DFT results

Compound & Case & Theory & Remark & Harmonic wavenumber [cm-1] \\
\hline
pristine Co(0001) & band of the symmetric Co-O stretch of O bonded to three Co and Mo (mixed with the Mo-O stretch of O bonded to three Co and Mo; one mode per cell) at the reacting site after the step MoOCl4 → MoOCl3* + Cl*, simulation cell of 0.8 nm² & DFT (PBEsol) & such values missed their lab check in r2SCAN+rVV10; the product may have lower forms & 374 \\